Calculated properties

Task: estimate the r2SCAN meta-GGA result for C3 K4 N6 Sr1 in Im-3m.
Answer: Bader volume averaged over K sites 19.1 Å3, Bader volume averaged over Sr sites 17.1 Å3, Bader volume averaged over C sites 8.2 Å3 and Bader volume averaged over N sites 19.5 Å3

Q: What does r2SCAN+rVV10 give for Cl1 Pm1 S1 in P21/c?
A: The Bader volume averaged over Pm sites is 18.2 Å3, the Bader volume averaged over S sites is 29.9 Å3 and the Bader volume averaged over Cl sites is 30.7 Å3.

Task: estimate the r2SCAN meta-GGA result for InSn3 in P-6m2.
Answer: Bader volume averaged over In sites 25.8 Å3 and Bader volume averaged over Sn sites 27.2 Å3

Q: What does r2SCAN+rVV10 give for C6H18Cl2N2O4 in P1?
A: The Bader volume averaged over C sites is 7.0 Å3, the Bader volume averaged over H sites is 4.1 Å3, the Bader volume averaged over O sites is 17.5 Å3, the Bader volume averaged over N sites is 12.4 Å3 and the Bader volume averaged over Cl sites is 33.9 Å3.

Task: estimate the r2SCAN meta-GGA result for Au1 Rh1 Zr1 in P63/mmc.
Answer: Bader volume averaged over Zr sites 12.8 Å3, Bader volume averaged over Rh sites 19.3 Å3 and Bader volume averaged over Au sites 20.0 Å3

Q: What does r2SCAN meta-GGA give for Mg2Pd6BAs in P-1?
A: The Bader volume averaged over Mg sites is 6.2 Å3, the Bader volume averaged over Pd sites is 20.0 Å3, the Bader volume averaged over B sites is 6.0 Å3 and the Bader volume averaged over As sites is 17.9 Å3.

Task: estimate the r2SCAN meta-GGA result for Fe1 Mg1 Pt1 Rh1 in F-43m.
Answer: Bader volume averaged over Mg sites 4.8 Å3, Bader volume averaged over Fe sites 10.7 Å3, Bader volume averaged over Rh sites 19.1 Å3 and Bader volume averaged over Pt sites 22.6 Å3

Task: estimate the r2SCAN+rVV10 result for TiF4 in C2/c.
Answer: Bader volume averaged over Ti sites 6.8 Å3 and Bader volume averaged over F sites 14.4 Å3

Task: estimate the r2SCAN meta-GGA result for TiNiIrPt in Pmmm.
Answer: Bader volume averaged over Ti sites 8.5 Å3, Bader volume averaged over Ni sites 10.9 Å3, Bader volume averaged over Ir sites 17.6 Å3 and Bader volume averaged over Pt sites 17.6 Å3

Q: What does r2SCAN+rVV10 give for C16H12N8PdPtS4 in C2/m?
A: The Bader volume averaged over Pd sites is 16.7 Å3, the Bader volume averaged over Pt sites is 18.1 Å3, the Bader volume averaged over C sites is 9.5 Å3, the Bader volume averaged over N sites is 20.0 Å3, the Bader volume averaged over H sites is 6.5 Å3 and the Bader volume averaged over S sites is 29.0 Å3.

Task: estimate the r2SCAN meta-GGA result for C15 YIr2.
Answer: Bader volume averaged over Y sites 13.9 Å3 and Bader volume averaged over Ir sites 19.8 Å3

Q: What does r2SCAN+rVV10 give for Br6 Cs1 Rb3 Tl2 in C2/m?
A: The Bader volume averaged over Cs sites is 38.9 Å3, the Bader volume averaged over Rb sites is 29.5 Å3, the Bader volume averaged over Tl sites is 34.9 Å3 and the Bader volume averaged over Br sites is 45.6 Å3.